First-principles data

An As-on-Te substitution (site 3 of 7) in triclinic cadmium zinc telluride (Cd3Zn4Te7) in P1 (site fraction 1/14) was studied in PET-MAD-S 1.6+D3(BJ) (machine-learned potential), where its substitution energy equals 1.06 eV.

Sn substituting for Bi (site 2 of 2) in SrBi2ZrO6 in R3 (1 in 8) was studied in DFT (r2SCAN), where its substitution energy equals 0.43 eV.

Within PBEsol+D3(BJ), a Sb-on-Te substitution (site 1 of 2) in monoclinic SSeTeZn3 in Pm (site fraction 1/4) (remark: doubtful: it includes the strain energy of another functional's geometry) is found to have a substitution energy of 1.46 eV.

A C-on-N substitution in antiperovskite copper palladium nitride (site fraction 1/8) was studied in r2SCAN+rVV10, where its substitution energy equals 0.67 eV.

A Te-on-S substitution in trigonal palladium silver sulfide (Pd2AgS3) in P-3m1 (site fraction 1/18) was studied in hybrid DFT (HSE06) (remark: doubtful: it includes the strain energy of another functional's geometry), where its substitution energy equals 0.14 eV.

Within SG4, Sb substituting for Te (4-fold site) in Sc4GeTe4 in C2/m (1 in 24) (remark: doubtful: it includes the strain energy of another functional's geometry) is found to have a substitution energy of 1.55 eV.

Within GAM, a Hf-on-Y substitution in trigonal Mg-Y-Rh-Zn compound Mg3Y3Rh2Zn in P31m (site fraction 1/9) (remark: doubtful: it includes the strain energy of another functional's geometry) is found to have a substitution energy of 0.71 eV.

A Ga-on-Ti substitution in triclinic tin titanium oxide (SnTiO3) in P-1 (site fraction 1/6) was studied in MS-B86bl (remark: doubtful: it includes the strain energy of another functional's geometry), where its substitution energy equals 5.01 eV.